{"formula": "La5ZnSe4", "sg": "I4/m", "xc": "r2SCAN+rVV10", "Im ε_inter at ħω = 3 eV": 3.7, "Im ε_inter at ħω = 5 eV": 6.2}
{"formula": "Y2Ir6B", "sg": "Fm-3m", "xc": "r²SCAN", "nearest-neighbour bond length d(Ir–B) [Å]": 2.12, "nearest-neighbour bond length d(Y–Ir) [Å]": 2.90}
{"formula": "La3TeO7", "sg": "Cmcm", "xc": "r²SCAN", "crystal density [g/cm³]": 6.31}
{"formula": "Ba2PmPaAs4", "sg": "P2/m", "xc": "r2SCAN+rVV10 shifted to the HSE06 gap", "principal refractive index at 589 nm (29° from a)": 3.39, "n (λ = 589 nm, E at 47° to c)": 3.26, "n_b(589 nm)": 3.53}